First-principles data

H⁺ release from aqueous [Mn(C5H7O2)(H2O)4]⁺ to form dissolved [Mn(C5H7O2)(OH)(H2O)3], ligand, in any protonation state: acetylacetonate
functional: ωB97M-V/SMD//B3LYP-D4 with 12 explicit outer waters
remark: this method missed its lab check; the method's mean absolute error on like measurements is 1.6 log units
pKa at 25 °C: 9.8
standard Gibbs energy of reaction at 25 °C: 55.9 kJ/mol